Calculated properties

With DFT-r2SCAN, we obtain for diffusion of the pair of substitutional P and a vacancy on Si sites along the (112)[1-10] symmetric tilt grain boundary in C11b WSi2 (remark: not checked against measurements) a segregation energy from the same defect in bulk WSi2 (negative if bound) of -1.88 eV.